Calculated properties

At the HISS level, LuVN2 (space group P63/mmc) (on the lattice of LuNbN2) shows a theoretical smallest direct gap of 0.612 eV.